Calculated properties

Task: estimate the WC+SOC result for zirconium diphosphide (ZrP2) in P6/mmm, No. 191 (on the lattice of ZrGa2).
Answer: electronic density of states near the Fermi level (within about 0.2 eV) 0.539 states/eV per atom and mean Fermi velocity ⟨v_F⟩ 7.373 10⁵ m/s

Q: What does r2SCAN give for NbW in Cmmm (at 2.5 GPa)?
A: The a-axis length is 3.206 angstrom, the unit-cell parameter b is 4.543 angstrom, the unit-cell parameter c is 4.554 angstrom, the mass per unit volume is 13.86 g/cm³, the avg. NN distance r_NN is 2.780 angstrom and the shortest Nb nearest-neighbour distance is 2.780 angstrom.

Task: estimate the PBEsol result for CaAg2Zn2 in I4/mmm.
Answer: C33 103.5 GPa, C44 26.98 GPa, Poisson's ratio (Voigt–Reuss–Hill average) 0.374, longitudinal wave speed c_L in a polycrystal 3.741 km/s, shear sound speed (polycrystalline) 1.680 km/s and elastic-constant Debye temperature T_D 209.8 K

Q: What does r2SCAN give for Ca3SbBr3 in Pm-3m (remark: doubtful: two programs disagree under PBEsol)?
A: The κ_l,avg (300 K) is 2.354 W/(m·K) and the average lattice thermal conductivity of the isotopically pure crystal at room temperature is 2.383 W/(m·K).